First-principles data

Crystal & Symmetry & Case & Method & Remark & Result \\
\hline
CH3CH2C adsorbate on Mo3Si(110), Si-terminated & - & - & rev-vdW-DF2 & - & Bader charge on the adsorbate (net) -1.10 e; work function shift on adsorption at 1 adsorbate per 1.35 nm² -0.15 eV; highest-frequency harmonic mode of the adsorbate 3008 cm^-1 \\
vacancy of In beside a vacancy of Se in free-standing monolayer InSe & - & - & r2SCAN+rVV10 & not checked against measurements & formation energy in the 0 charge state from solid In and solid Se 4.10 eV; defect formation energy in the neutral charge state, In-rich limit 2.91 eV; defect formation energy in the neutral charge state, Se-rich limit 2.91 eV \\
gaseous InMe2(OAc)⁻ & - & doublet, rearranged, anion of: (acetato)dimethylindium & ωB97X-D3(BJ) & - & smallest In–C separation 2.203 Å; smallest In–O separation 2.201 Å \\
H-terminated Si(110) & - & reaction Si2H6(g) + H* → SiH3* + SiH4(g) (exchange with a surface group; the molecule's Si atom gives one of its own H atoms to the leaving group, and takes the surface's) at a surface Si atom, in-plane supercell area 1.25 nm² & transition-state theory on r2SCAN+rVV10 & not checked against measurements & lg(r/s⁻¹) per free surface site, gas → TS, 1 Torr, 400 °C -9.4; lg(r/s⁻¹) per free surface site, gas → TS, 1 Torr, 600 °C -6.5; lg(r/s⁻¹) per free surface site, gas → TS, 1 Torr, 800 °C -4.6; lg(r/s⁻¹) per free surface site, gas → TS, 1 Torr, 1000 °C -3.3; log10 k (s⁻¹) for barrier crossing from the adsorbed state, 400 °C -1.1 \\
4H-SiC & - & Si-vacancy-assisted migration of Si-site As, path: the lowest for long-range travel within one plane, charge -2 & DD-r2SCAN & a rival form or path lies close; the supercell may bias an open shell's anisotropy; not checked against measurements & lowest principal component of the activation elastic dipole tensor, transition state minus the orientation average of the ground state (positive if the crystal expands) -15.4 eV; intermediate principal value of the saddle-point elastic dipole tensor relative to the orientation-averaged ground state (positive = expansive) -5.6 eV; highest principal value of the activation elastic dipole tensor (saddle point minus orientation-averaged ground state, positive for expansion) 12.6 eV \\
pseudomorphic rhodium on zinc (0001) & - & - & r2SCAN+rVV10 & - & pseudomorphic strain of the layer relative to its own face-centred cubic (111) plane (positive when stretched) -3.1 % \\
the reaction MoCl5(g) + 5/2 HCOOH(g) → Mo(s) + 5/2 CO2(g) + 5 HCl(g) & - & - & ωB97M-V with measured sublimation enthalpies & this method missed its lab check & ΔH_298K for the reaction -1.31 eV \\
gas-phase dissociative electron attachment e⁻ + Co(EtCp)H → CoH⁻ + EtCp & - & - & PBE0-D3(BJ)//ωB97X-D3(BJ) & not checked against measurements; a ground state's spin is unsure & thermochemical threshold at 0 K 2.55 eV \\
the gas-phase dissociation LaHCl2 → LaCl2 + H & - & - & CCSD(T)//ωB97X-D3(BJ) & not checked against measurements & bond dissociation energy D_0 2.90 eV \\
alpha-quartz SiO2 & P3221 & nearest-neighbor Li(i)–C(Si) pair, charge -1, C1 symmetry, local vibrational mode: the 2nd highest of 3, an asymmetric O-C-O stretch, in a phonon gap & r²SCAN & - & proportion of the vibrational mode's kinetic energy localised on the carbon of the defect 0.44; mode kinetic energy fraction on O at 1.35 Å from the defect's C 0.17; kinetic energy distribution (KED) fraction for one oxygen atom in the vicinity of the defect 0.09; mode kinetic energy fraction on O at 1.33 Å from the defect's C 0.07; angle of the mode eigenvector to the crystallographic c axis at the defect's carbon atom 15 degrees \\
non-crystalline HfO2 & - & one N2 molecule, transition-state structure in the ring of 4 Hf and 4 O forming one cell's limiting constriction, whose centre lies 1.88 Å from the nearest atom of the undistorted network, shortest contact 2.24 Å from guest N to host O & r2SCAN+rVV10 & a learned potential made the glass; bonds of the glass change; for the intact gas, which may also react with the glass; a lower path may be missing & maximum guest harmonic frequency in the frozen-host approximation 2310 cm^-1; harmonic vibrational frequency of the guest's 2nd highest mode with the glass atoms frozen 390 cm^-1; rigid-host harmonic frequency ω of guest mode 3 (in descending order of frequency) 310 cm^-1; harmonic vibrational frequency of the guest's 4th highest mode with the glass atoms frozen 290 cm^-1; harmonic vibrational frequency of the guest's 5th highest mode with the glass atoms frozen 230 cm^-1 \\
AuAl2 & Fm-3m & diffusion of interstitial C & RPBE on rescaled r2SCAN geometries & not checked against measurements & 3D migration energy barrier Em without zero-point correction 0.80 eV; 3D diffusion barrier with r2SCAN zero-point correction 0.74 eV \\